DFT results

Within PBE+D3(BJ), 1T-hafnium diselenide (at p = 2 GPa) (remark: without LO-TO splitting) is found to have a top zone-centre optical mode of 227 cm⁻¹.
Cs$_2$AuAlI$_6$ (P4/mmm, #123) was studied in MACE-MPA-0 (machine-learned potential), where its stiffness matrix element C44 equals 5.68 GPa, its Poisson's ratio (Voigt–Reuss–Hill average) equals 0.304, its longitudinal sound speed in the polycrystalline material equals 2.434 km/s, its polycrystalline transverse sound velocity equals 1.292 km/s and its Debye temperature derived from elastic moduli equals 124.1 K.
Within DFT (PBE), PdCoNi$_2$ (F$\bar{4}$3m, #216) is found to have a net magnetization of 0.88 Bohr magnetons per atom.
Within DFT (PBEsol), MnRuPt$_4$Al$_2$ (R$\bar{3}$m, #166) (remark: doubtful) is found to have an enthalpy of formation of -0.44 eV/atom.
HfO2 (Pca21) (+2.4% biaxial strain in the (001) plane, other dimensions held) was studied in DFT (PBEsol), where its mean nearest-neighbor separation equals 2.071 Å, its shortest center-to-vertex distance in the Hf coordination polyhedron equals 2.050 Å and its first-shell Hf bond distance (max.) equals 2.335 Å.
Within DFT (PBEsol), Zr3Ge3N8 (R3) (-2% biaxial strain in the (0001) plane) is found to have an energy relative to the unstrained structure of 9.278 meV/atom and an average in-plane stress (tensile positive) of -6.008 GPa.
Mg4As2O9 (P-3c1) (-1.2% biaxial strain in the (0001) plane) was studied in HSE06+D3(BJ) (remark: doubtful: it includes the strain energy of another functional's geometry), where its energy relative to the unstrained structure equals -9.825 meV/atom.
Within DFT (PBE), ordered Ga$_{0.5}$Al$_{0.5}$P (R3m, #160) is found to have a Debye temperature derived from elastic moduli of 473.1 K.
Within PET-OMat-S (machine-learned potential), Y$_5$InN$_6$ (C2/m, #12) is found to have a G$_{Hill}$ of 98.44 GPa and a modulus of elasticity (Hill average) of 242.2 GPa.
Within GFN1-xTB (tight binding), Si3Ge5 (P-43m) (+0.5% biaxial strain in the (001) plane) is found to have a wavenumber of the lowest-lying optical phonon at the Brillouin zone centre (negative if imaginary) of 70.55 cm⁻¹.
Within DFT (PBEsol), In$_6$NBr$_3$ (Fm$\bar{3}$m, #225) (at the lattice parameters of Li$_6$NBr$_3$) is found to have a DOS near E$_F$ (about ±0.2 eV) of 0.546 states/eV per atom.
Sn2AsBr (Amm2) was studied in rev-vdW-DF2, where its lattice parameter along the a axis equals 4.255 Å, its cell length b equals 4.342 Å, its c-axis lattice parameter equals 12.02 Å, its theoretical density equals 5.866 g/cm^3, its mean nearest-neighbor separation equals 2.846 Å and its shortest center-to-vertex distance in the As coordination polyhedron equals 2.639 Å.
Within DFT (PBE), Fe$_5$Mn$_3$Pt$_2$ (R$\bar{3}$m, #166) (remark: doubtful) is found to have a net magnetization of 2.03 Bohr magnetons per atom.
Within MACE-MPA-0+D3(BJ) (machine-learned potential), w-boron nitride (-1.5% [0001] uniaxial strain) is found to have an energy relative to the unstrained structure of 4.310 meV/atom and an applied uniaxial stress (σ > 0 for tension) of -16.22 GPa.
Within SCAN, a 2D sheet of ordered In$_{0.5}$Ga$_{0.5}$Se (uniaxial strain of +0.8% in the sheet plane, transverse to the shortest primitive vector) is found to have a calculated band gap of 1.65 eV.
Within DFT (PBEsol), ordered Ge$_{1.5}$Si$_{1.5}$N$_4$ (Pm, #6) (ε$_{biax}$ = +1.5% in the (100) plane) is found to have a first-shell Ge bond distance (max.) of 1.880 Å and a strain along the (100) plane normal of -1.191 %.